Calculated properties

When Sr2Cu4SbAs3 (space group P-4m2) is calculated with r²SCAN, the shear modulus is 35.6 GPa, the Young's modulus is 92.8 GPa, the Poisson ratio is 0.30, the density is 6.60 g/cm³, the hydrostatic bulk modulus is 78.7 GPa and the universal anisotropy index is 0.25.
We ran r²SCAN on Sc3IrIn3Si2 (space group P-62m) and found that its shear modulus is 61.5 GPa, its Young's modulus is 154 GPa, its Poisson ratio is 0.25, its density is 6.88 g/cm³, its hydrostatic bulk modulus is 104 GPa and its universal anisotropy index is 0.12.
We ran r²SCAN on BaHfSi3O9 (space group P-6c2) and found that its shear modulus is 53.9 GPa, its Young's modulus is 139 GPa, its Poisson ratio is 0.29, its density is 4.54 g/cm³, its hydrostatic bulk modulus is 112 GPa and its universal anisotropy index is 0.01.
We ran r²SCAN on Nb₂Ta₂TiB₆ (space group Cmmm, No. 65) and found that its shear modulus is 228 GPa, its Young's modulus is 539 GPa, its Poisson ratio is 0.18, its density is 9.43 g/cm³, its hydrostatic bulk modulus is 281 GPa and its universal anisotropy index is 0.08.
When Sn₆PtSr₂ (space group P3̄m1, No. 164) is calculated with r²SCAN, the shear modulus is 22.3 GPa, the Young's modulus is 58.5 GPa, the Poisson ratio is 0.31, the density is 7.44 g/cm³, the hydrostatic bulk modulus is 51.1 GPa and the universal anisotropy index is 0.25.
We ran r²SCAN on BiGeF₅ (space group P1, No. 1) and found that its shear modulus is 11.3 GPa, its Young's modulus is 26.5 GPa, its Poisson ratio is 0.17, its density is 5.54 g/cm³, its hydrostatic bulk modulus is 10.5 GPa and its universal anisotropy index is 5.8.
We ran r²SCAN on Sn₃ScLa₁₂ (space group P4/mmm, No. 123) and found that its shear modulus is 22.3 GPa, its Young's modulus is 55.9 GPa, its Poisson ratio is 0.25, its density is 6.57 g/cm³, its hydrostatic bulk modulus is 37.8 GPa and its universal anisotropy index is 0.31.
We ran r²SCAN on LaRh3B (space group Pm-3m) and found that its shear modulus is 69.4 GPa, its Young's modulus is 184 GPa, its Poisson ratio is 0.33, its density is 9.86 g/cm³, its hydrostatic bulk modulus is 176 GPa and its universal anisotropy index is 0.34.
When Zr2Pd4Au3 (space group C2/m) is calculated with r²SCAN, the shear modulus is 58.5 GPa, the Young's modulus is 158 GPa, the Poisson ratio is 0.35, the density is 13.1 g/cm³, the hydrostatic bulk modulus is 172 GPa and the universal anisotropy index is 0.69.
We ran r²SCAN on Zn₃Ca (space group Pnma, No. 62) and found that its shear modulus is 27.1 GPa, its Young's modulus is 69.9 GPa, its Poisson ratio is 0.29, its density is 5.22 g/cm³, its hydrostatic bulk modulus is 55.2 GPa and its universal anisotropy index is 0.56.
When CsSb (space group P212121) is calculated with r2SCAN+rVV10, the shear modulus is 5.2 GPa, the Young's modulus is 14.0 GPa, the Poisson ratio is 0.33, the density is 4.57 g/cm³, the hydrostatic bulk modulus is 14.0 GPa and the universal anisotropy index is 1.2. In the lab, it shows a density of 4.58 g/cm³ (X-ray).
We ran r²SCAN on BaHo4Si5O17 (space group P21/m) and found that its shear modulus is 56.1 GPa, its Young's modulus is 146 GPa, its Poisson ratio is 0.30, its density is 5.62 g/cm³, its hydrostatic bulk modulus is 121 GPa and its universal anisotropy index is 0.73.
We ran r²SCAN on ZnAgAsO₄ (space group I4̄, No. 82) and found that its shear modulus is 15.3 GPa, its Young's modulus is 41.4 GPa, its Poisson ratio is 0.35, its density is 5.08 g/cm³, its hydrostatic bulk modulus is 39.2 GPa and its universal anisotropy index is 1.9.
When Ru2Si (space group Pnma) is calculated with r²SCAN, the shear modulus is 110 GPa, the Young's modulus is 291 GPa, the Poisson ratio is 0.33, the density is 9.81 g/cm³, the hydrostatic bulk modulus is 279 GPa and the universal anisotropy index is 0.28. As measured, Ru2Si (Pnma) has a density of 9.75 g/cm³ (orthorhombic).
We ran r²SCAN on Mo4Al (space group I4/m) and found that its shear modulus is 114 GPa, its Young's modulus is 294 GPa, its Poisson ratio is 0.29, its density is 8.85 g/cm³, its hydrostatic bulk modulus is 233 GPa and its universal anisotropy index is 0.05.
When CaLaCu2 (space group Amm2) is calculated with r²SCAN, the shear modulus is 12.9 GPa, the Young's modulus is 35.2 GPa, the Poisson ratio is 0.37, the density is 5.22 g/cm³, the hydrostatic bulk modulus is 41.8 GPa and the universal anisotropy index is 1.3.
We ran r²SCAN on VPd2Pt8 (space group C2/m) and found that its shear modulus is 81.8 GPa, its Young's modulus is 221 GPa, its Poisson ratio is 0.35, its density is 18.4 g/cm³, its hydrostatic bulk modulus is 243 GPa and its universal anisotropy index is 0.46.
We ran r²SCAN on Ti2N2S (space group P-3m1) and found that its shear modulus is 87.0 GPa, its Young's modulus is 225 GPa, its Poisson ratio is 0.29, its density is 4.28 g/cm³, its hydrostatic bulk modulus is 181 GPa and its universal anisotropy index is 0.66.
We ran r²SCAN on V₂SnSrO₈ (space group P3̄m1, No. 164) and found that its shear modulus is 27.9 GPa, its Young's modulus is 75.0 GPa, its Poisson ratio is 0.34, its density is 3.93 g/cm³, its hydrostatic bulk modulus is 77.1 GPa and its universal anisotropy index is 1.7.
When AlZn₃Ba₂ (space group Cm, No. 8) is calculated with r²SCAN, the shear modulus is 9.3 GPa, the Young's modulus is 25.4 GPa, the Poisson ratio is 0.36, the density is 5.01 g/cm³, the hydrostatic bulk modulus is 29.0 GPa and the universal anisotropy index is 9.0.
We ran r²SCAN on Al₅Rh₆Sc (space group Cmmm, No. 65) and found that its shear modulus is 103 GPa, its Young's modulus is 265 GPa, its Poisson ratio is 0.28, its density is 8.04 g/cm³, its hydrostatic bulk modulus is 202 GPa and its universal anisotropy index is 0.03.
We ran r²SCAN on Ga₂Au₂Pd₃ (space group C2/m, No. 12) and found that its shear modulus is 30.1 GPa, its Young's modulus is 83.7 GPa, its Poisson ratio is 0.39, its density is 12.6 g/cm³, its hydrostatic bulk modulus is 121 GPa and its universal anisotropy index is 3.7.
We ran r²SCAN on Ti₂HfO₆ (space group C2/m, No. 12) and found that its shear modulus is 77.6 GPa, its Young's modulus is 203 GPa, its Poisson ratio is 0.31, its density is 5.95 g/cm³, its hydrostatic bulk modulus is 164 GPa and its universal anisotropy index is 1.4.
When Ti9O2N4 (space group P-3c1) is calculated with r²SCAN, the shear modulus is 139 GPa, the Young's modulus is 347 GPa, the Poisson ratio is 0.25, the density is 5.17 g/cm³, the hydrostatic bulk modulus is 231 GPa and the universal anisotropy index is 0.03.